Simulation summary

Within r2SCAN, CsH2PO4 (space group P21) is found to have a Cs rms displacement from equilibrium along a, ⟨u_a²⟩^(1/2), at 298 K of 0.159 angstrom, a b-axis RMS displacement of Cs at 298 K of 0.158 angstrom, a root-mean-square displacement of cesium along the c axis at 298 K of 0.186 angstrom, a H rms displacement from equilibrium along a, ⟨u_a²⟩^(1/2), at 298 K of 0.172 angstrom, a b-axis RMS displacement of H at 298 K of 0.191 angstrom and a root-mean-square displacement of hydrogen along the c axis at 298 K of 0.198 angstrom.
YMoO₃ (space group Pnma) was studied in r²SCAN+U, where its Y rms displacement from equilibrium along a, ⟨u_a²⟩^(1/2), at 298 K equals 0.063 angstrom, its b-axis RMS displacement of Y at 298 K equals 0.089 angstrom, its root-mean-square displacement of yttrium along the c axis at 298 K equals 0.073 angstrom, its Mo rms displacement from equilibrium along a, ⟨u_a²⟩^(1/2), at 298 K equals 0.054 angstrom, its b-axis RMS displacement of Mo at 298 K equals 0.061 angstrom and its root-mean-square displacement of molybdenum along the c axis at 298 K equals 0.058 angstrom.
Within r2SCAN, RbNaO (space group P4/nmm) is found to have a root-mean-square displacement of rubidium along the c axis at 298 K of 0.135 angstrom, a root mean square atomic displacement (Rb, ⊥ c, 298 K) of 0.157 angstrom, a root-mean-square displacement of sodium along the c axis at 298 K of 0.131 angstrom, a root mean square atomic displacement (Na, ⊥ c, 298 K) of 0.112 angstrom, a root-mean-square displacement of oxygen along the c axis at 298 K of 0.120 angstrom and a root mean square atomic displacement (O, ⊥ c, 298 K) of 0.113 angstrom.
ScWO₄ (space group Cmmm) was studied in r²SCAN+U, where its Sc rms displacement from equilibrium along a, ⟨u_a²⟩^(1/2), at 298 K equals 0.074 angstrom, its b-axis RMS displacement of Sc at 298 K equals 0.064 angstrom, its root-mean-square displacement of scandium along the c axis at 298 K equals 0.061 angstrom, its W rms displacement from equilibrium along a, ⟨u_a²⟩^(1/2), at 298 K equals 0.053 angstrom, its b-axis RMS displacement of W at 298 K equals 0.058 angstrom and its root-mean-square displacement of tungsten along the c axis at 298 K equals 0.054 angstrom.